With scalar-relativistic ωB97M-V, we obtain for an isolated W⁰–Pb⁰ atom pair (lowest-energy state found, zero impact parameter, as a function of c.m. collision energy) (remark: not checked against measurements; lacks spin-orbit coupling, which matters here) a closest-approach distance at 1 eV of 2.143 Å, a closest-approach distance at 3 eV of 2.031 Å, a closest-approach distance at 10 eV of 1.828 Å, a closest-approach distance at 30 eV of 1.584 Å and a closest-approach distance at 100 eV of 1.294 Å.
Calculations on C in an interstitial position (C$_{i}$) in rhombohedral germanium monotelluride (μ$_i$ = μ$_i$(pure element) for every species) with rev-vdW-DF2 with HSE06 band edges (remark: a lower state may be missing; not checked against measurements) yield a ΔH$_f$ (E$_F$ = E$_{VBM}$ + E$_g$/2) of 2.88 eV and a most stable charge state with the Fermi level at midgap of -2 e.
Calculations on a slab model of the orthorhombic Pca21 ZrO$_2$ (011) surface (free-standing, 6 cation layers) (polar along c, 1×2 lateral cell, O²⁻ excess on the positive face and equal deficit on the negative face, each 1 per 76 Å²) with HSE06 on r2SCAN+rVV10 geometries (remark: not checked against measurements; the k-mesh can miss a band edge) yield an EA (bulk band edge, positive polar face) of 1.56 eV and an EA (bulk band edge, negative polar face) of 1.23 eV.
Calculations on SiSiSi on Ru(0001) with RPBE//rev-vdW-DF2 (remark: the same calculation in rev-vdW-DF2 missed its lab check; an adsorbate's atoms are at most weakly bonded to each other; some starts fell apart, so it may be short-lived) yield a formation energy w.r.t. SiH$_4$(g) + H$_2$(g) of -2.47 eV.
With ωB97M-V/C-PCM//B3LYP-D4, we obtain for the aqueous oxidation of the Si-Si bond of Si(OH)3-SiH3 (a cluster model of silicon) by H2O2 (2 further explicit waters, etchant at 1 mol/L, multistep oxidation) (remark: this method missed its lab check) a largest free energy barrier at 25 °C measured from the reactants or any preceding minimum of 91.8 kJ mol⁻¹ and a log₁₀(k$_{TST}$/s⁻¹) per bond (25 °C, [etchant] = 1 M) of -3.3.
With optB86b-vdW, we obtain for a 4-layer stack of BN in Ab Bc Cb Bc stacking (sites lettered from the bottom, anions in capitals) (remark: not checked against measurements) an interplanar spacing across the van der Waals gap between layers 1 and 2 from the bottom of 3.259 Å, an interplanar spacing across the van der Waals gap between layers 2 and 3 from the bottom of 3.264 Å and an interplanar spacing across the van der Waals gap between layers 3 and 4 from the bottom of 3.271 Å.
Calculations on a random distribution of silicon vacancies in trichromium silicide (Cr$_3$Si) [Pm$\bar{3}$n] (6.2 defects per 100 lattice sites, i.e. 25% of the Si sublattice) with GGA-PBEsol yield a smallest nearest-neighbour separation between silicon atoms of 3.74 Å, a smallest separation between any silicon atom and its nearest chromium neighbour of 2.44 Å and a smallest nearest-neighbour separation between chromium atoms of 2.09 Å.
Calculations on a Ga atom (bonded to 5 O; 2.67 Å from the defect) at an O vacancy (charge 0; the missing O was bonded to 1 In, 1 Ga and 2 Zn; nearest metals Zn at 1.4 Å, Zn at 1.7 Å, In at 2.3 Å, Ga at 2.7 Å and Ga at 3.1 Å) in amorphous InGaZnO4 (cooled at 3 K/ps) with r²SCAN (remark: such values missed their lab check; a learned potential made the glass; includes a lasting rearrangement of the glass) yield a ⁷¹Ga quadrupole coupling C_Q (eQV_zz/h) of 15.0 MHz and a quadrupolar asymmetry of 0.66.
With rev-vdW-DF2, we obtain for dissociation of adsorbed SiHCl$_3$ into SiHCl$_2$* and Cl* on Si-terminated Mo$_5$Si$_3$(110) (remark: not checked against measurements) a ΔE of reaction with adsorbates at infinite separation of -2.00 eV.
Calculations on uncoated, contaminant-free fcc Ir(100) with an atomically flat surface (cell cross-section parallel to the surface: 118 Å²) with r²SCAN (remark: not checked against measurements) yield a fraction of reflected electrons with conserved in-plane wavevector of 1 and an electron interband reflection coefficient of 0.13.
Calculations on the transition state of the gas-phase silylation SiHCl3 + SiHCl3 → Si2Cl6 + H2 (along the singlet reaction coordinate) with ωB97X-D3(BJ) yield an incipient H–H bond length of 1.00 Å and a MBO(H–H) for the bond being formed of 0.35.
With B2GP-PLYP-D3(BJ)//ωB97X-D3(BJ), we obtain for the loss of Cl⁻ from ZrCl(OH) on gas-phase electron attachment to leave neutral Zr(OH) (remark: not checked against measurements; a ground state's spin is unsure; spin-contaminated) a thermochemical threshold at 0 K of 1.73 eV.